Computed values

At the r2SCAN+rVV10 level, the reaction O-Ta(NMe2)4* + H2S → O-Ta(NMe2)3(SH)* + HNMe2 (co-reactant's ligand exchange; following O-H* + Ta(NMe2)5 → O-Ta(NMe2)4* + HNMe2; the grafted Ta is bonded to one O of the surface) on α-cristobalite SiO2(101) with 4.9 single silanols per nm² (1.63 nm² cell) (remark: this method missed its lab check on barriers; a lower path may exist) shows a forward barrier from the adsorbed state of 0.09 eV, a TS energy relative to isolated reactants of -0.34 eV, a reverse activation energy relative to the adsorbed products of 0.97 eV and an overall ΔE‡ including the desorption step (greatest rise from any state to any that follows it) of 0.84 eV.
At the rev-vdW-DF2 level, CH₃CH(CH₃)OH* → CH₃CH(CH₂)OH* + H* on Mo(110) precovered with 2.9 (CH₃)₃CN/nm² (1.75 nm² cell) (remark: this method missed its lab check on clean surfaces' barriers) shows an activation energy (Ea) relative to the adsorbed reactant state of 0.77 eV and an apparent activation barrier, referenced to the gas-phase reactant of 0.31 eV.
At the r2SCAN ΔSCF on r2SCAN+rVV10 geometries level, a C atom (bonded to 3 H and C; one of 2 alike) of intact adsorbed acetylacetone (enol) on pristine am-Al₂O₃ surface (coverage 0.90 per nm²) (remark: one small patch, and a learned potential made the glass; at best metastable, as a reacted form is lower) shows a C 1s binding energy (referenced to the vacuum level of the adsorbate-free surface, calibrated to one measured line) of 290.85 eV.
According to HSE06 at r2SCAN's lattice, C on Si's site next to C on Si's site in 3C-SiC (space group F-43m) (3C polytype, charge +2, Cs symmetry, local vibrational mode: the 3rd highest of 6) (remark: the structure may be metastable in r2SCAN; may lie within the host's longitudinal optical band) has a harm. freq. of 1041 1/cm.
According to harmonic transition-state theory on r2SCAN+rVV10//rev-vdW-DF2, the elementary step HCOOH* ⟶ HCOO* + H* on a Ru(101̄5) surface precovered with 2,3-dimethylbutadiene at 1.2 nm⁻² (1.69 nm² cell, dmbd: 2,3-dimethylbutadiene) (remark: the same calculation in rev-vdW-DF2 missed its lab check on clean surfaces' barriers; any barrier to entering the layer is left out) has a base-10 logarithm of the reaction probability per incident gas molecule at 300 °C, if not blocked by the layer of 0.0.
At the DFT (r2SCAN) level, an In atom (bonded to 6 O; 3.86 Å from the defect) at an O vacancy holding one H (charge +1; as H on metal; the missing O was bonded to 1 In and 2 Ga; nearest metals Ga at 1.9 Å, Ga at 2.2 Å, In at 2.8 Å, In at 3.4 Å and In at 3.5 Å) in a-InGaZnO (In:Ga:Zn = 3:1:1) (remark: such values missed their lab check, which had only other elements; a learned potential made the glass) shows a ¹¹⁵In NMR quadrupolar coupling parameter C_Q of -193 MHz and an asymmetry parameter η of the electric field gradient tensor of 0.35.
At the DD-r2SCAN level, a phosphorus atom occupying a silicon lattice site in zircon-type ZrSiO₄ (net spin 1 μB at charge -2 and 0 μB at charge -3, in a metastable form at charge -2) (remark: it has rearranged away from the named sites; one charge is never the lowest (negative U); such barriers missed their lab check, and real ones can be far lower) shows a classical electron-capture energy barrier from the crossing of the configuration-coordinate curves, initial charge -2 of 0.01 eV and a Marcus barrier for electron capture in charge state -2 of 0.02 eV.
According to r2SCAN on HSE06 geometries, a complex of an aluminum atom occupying a gallium lattice site and a titanium atom occupying a gallium lattice site in monoclinic gallium oxide (charge 0, spin 1/2, on the Ga site with 6 O at a mean 2.00 Å and the Ga site with 6 O at a mean 2.00 Å, about C1 symmetry, nucleus: Ga with 4 O at 1.83 to 1.87 Å, 3.44 Å from the atom with the most spin) (remark: rough, as it's sensitive to the k-mesh; the isotropic part lacks core polarization; in a test radical the isotropic part was over 25% off the all-electron value) has an A_iso(⁶⁹Ga) of 9.25 MHz and a ⁶⁹Ga anisotropic hyperfine parameter b (A∥ = a + 2b) of 0.56 MHz.